DFT results

## Sn6Ge2Te5Se3 (Immm, no. 71)
B3LYP results
remark: doubtful: it includes the strain energy of another functional's geometry
alloy formation enthalpy from the P4/mmm parent compounds Sn3GeTe4 and Sn3GeSe4: 9.416 meV/atom